DFT results

Compound	Symmetry	System	Functional	Result	measured
Ba2MoWO8	I-4, tetragonal	-	PBE	energy of formation -2.62 eV/atom	-
PtZnAl4	I422, tetragonal	+1.6% uniaxial strain along [001], other dimensions held	LDA	density of states within about 0.2 eV of the Fermi level 0.356 states/eV per atom; energy relative to the unstrained cell 2.482 meV/atom; uniaxial stress, positive in tension 3.112 GPa	-
Mg2CdAsCl3	P4/mmm, tetragonal	-	PET-OMAD-S (machine-learned potential)	volume 21.9 Å³/atom	-
Re3S4Se2	-	sheet	PBEsol	calculated band gap 0.00 eV	-
cubic TlI	-	-	PBE	hole mass (harmonic mean over directions) 0.610 m_e; shear modulus (Hill average) 6.63 GPa; Young's modulus (Hill average) 17.59 GPa; elastic constant C11 31.91 GPa; elastic constant C12 9.33 GPa	-
Ga6P5As	Pmm2	+0.8% biaxial strain in the (100) plane	GLLB-SC	calculated band gap 1.96 eV	-
BaAl2	Fd-3m, cubic	-	PET-OMat-S (machine-learned potential)	lowest optical phonon at the zone centre (negative if imaginary) 98.78 cm⁻¹	-
ordered W0.5Mo0.5	C2/m, monoclinic	+0.5% uniaxial strain along [010]	PBEsol	longest distance from W to its first shell of neighbours 2.733 Å; mean transverse strain -0.148 %	-
ZrNbCN	P4mm, tetragonal	P4mm order with 17% unlike pairs	PET-OMAD-S (machine-learned potential)	energy of formation -1.20 eV/atom	-
NiSe2	Pa-3, cubic	+1.5% biaxial strain in the (111) plane	PBEsol	lattice constant a 5.867 Å; density 7.130 g/cm³; mean distance to the nearest neighbour 2.419 Å; shortest distance from Se to its first shell of neighbours 2.411 Å; longest distance from Se to its first shell of neighbours 2.566 Å; strain normal to the (111) plane -1.337 %	unstrained NiSe2 (Pa-3): density 6.7948 g/cm³ (300 K); unstrained NiSe2 (pyrite, Pa-3): a = 5.96 Å
WSeTe	R3m, rhombohedral	-	PBE+D3(BJ)	volume 21.9 Å³/atom	-
ZrSnS3Se	P3m1, trigonal	-	vdW-DF	hole mass (harmonic mean over directions) 0.319 m_e	-